Simulation summary

According to B2GP-PLYP-D3(BJ)//ωB97X-D3(BJ), the gas-phase dissociative electron attachment e⁻ + PMe2(SiMe3) → PMe2 + SiMe3⁻ (remark: not checked against measurements) has a thermochemical threshold energy at 0 K of 2.26 eV.
According to HSE06, the Ca-Ga pair (Ca_Al–Ga_Al) in aluminum nitride (AlN) (charge 0, spin 1/2, about C1 symmetry, nucleus: Al with 4 N at 1.86 to 1.90 Å, 1.9 Å from the atom with the most spin) (remark: the isotropic part lacks core polarization) has a principal ²⁷Al hyperfine value (smallest in size) of -25.8 MHz, a principal ²⁷Al hyperfine value (middle in size) of -27.9 MHz and a principal ²⁷Al hyperfine value (largest in size) of -28.8 MHz.
According to r²SCAN+rVV10, a 2-atom niobium cluster supported on monolayer HfS2 in the 1T phase (lowest-energy 3D or upright configuration) has a shortest Nb-Nb distance within the cluster of 2.12 Å, a shortest distance to a surface S atom of 2.53 Å, a net Bader charge on the cluster of 0.98 e, a net Hirshfeld spin moment on the cluster of 3.0 μB and an adhesion energy against the free cluster frozen in this shape (positive if bound) of 2.99 eV.
At the PBEsol + Kubo-Greenwood level, randomly located aluminum vacancy defects (V_Al) in trinickel aluminide (Ni3Al) [Pm-3m] (2.9 per 100 lattice sites, i.e. 12% of the Al sublattice, ferromagnetic initialization, static lattice, directionally averaged) (remark: the extrapolation to zero broadening is over 20% unsure; may be somewhat high, as the method gives the perfect crystal a resistivity too; spin-orbit coupling, which is left out, would probably raise it; any ferromagnetism of this host is weak, and may not be real) shows a residual resistivity of one spin channel alone (spin parallel to the starting moments) of 42 μΩ cm and a residual resistivity of one spin channel alone (spin antiparallel to the starting moments) of 38 μΩ cm.